crystal & symmetry & case & method & surface energy [J/m²] \\
\hline
(213) Co$_2$Rh surface & I4/mmm & - & r²SCAN & 2.55 \\
(001) CaGd$_5$N$_8$Y$_2$ surface & I4/mmm & - & r²SCAN & 1.02 \\
(11$\bar{2}$0) AlFeIr$_3$Li surface & P3m1 & - & r²SCAN & 2.41 \\
(301) As$_2$LaNi$_2$ surface & Imm2 & nonmagnetic calculation & r²SCAN & 1.03 \\
LiNbO3-type MgTiO3 & R3c & (11-23) surface & GGA-PBEsol & 1.62 \\
(210) BaLaNO$_5$Ti$_2$ surface & Pmc2$_1$ & - & r²SCAN & 1.13 \\
(10$\bar{1}$1) CN$_4$SiZr$_4$ surface & R3m & - & r²SCAN & 2.06 \\
(061) Cu$_2$Ga$_3$Hf$_2$ surface & Cmcm & - & r²SCAN & 1.74 \\
BaAu3Ga4 & P4/mmm & (001) surface & r²SCAN & 0.84 \\
(201) MgNiO$_{12}$Ta$_4$ surface & Cmmm & - & r²SCAN & 1.33 \\
(1$\bar{1}$0) Al$_{13}$NaTe$_{20}$Zn surface & P1 & - & r²SCAN & 0.16 \\
(10$\bar{1}$0) MnPd$_3$Tc$_2$ surface & P$\bar{6}$2m & - & r²SCAN & 1.99 \\